DFT results

- interstitial O near the interface of monoclinic HfO2(001) on amorphous SiO2, 5.4 Å into the amorphous SiO2 from interface 2, bonded to 2 Si at charge 0, bonded to 2 Si at charge -2: HISS (remark: one site in one model; shallow levels aren't counted; the defect moves or rebonds away from this site) stable charge state (E_F at VBM of monoclinic HfO2) 0.00 e, thermodynamically stable charge q with E_F at E_C of monoclinic HfO2 -2 e